GGA-PBEsol predicts that a sheet of SnGeS2Se2 has an electron affinity of 5.57 eV.

HSE06 hybrid DFT predicts that a sheet of WSeTe (-1% uniaxial strain in its plane, at right angles to a shortest lattice vector) has an electron affinity of 3.20 eV.

WC predicts that a 2D sheet of VReS4 has an electron affinity of 4.52 eV.

GGA-PBEsol predicts that a 2D sheet of Bi2S3 (fixed Bi2Se3 cell) has an electron affinity of 5.74 eV.